With optB88-vdW//rev-vdW-DF2, we obtain for SiH_ads → H_ads + Si_ads on the (10-11) surface of ruthenium (remark: the same calculation in rev-vdW-DF2 missed its lab check; the saddle is mainly another motion than the bond's breaking) an Ea from the adsorbed reactant of 0.54 eV.